Calculated properties

Formula  Symmetry  Method  Remark  Result
trigonal C2In2Nb3Ti  P3m1  r2SCAN  metallic, and in good metals electrons carry most of the heat  B/G 1.60; longitudinal wave speed c_L 6.21 km/s; shear wave velocity 3.63 km/s; v_m 4.02 km/s; Debye characteristic temperature 479 K; minimum lattice thermal conductivity 1.2 W m-1 K-1
monoclinic As2GeSc6Te3  C2/m  r2SCAN  -  E_f -1.41 eV per atom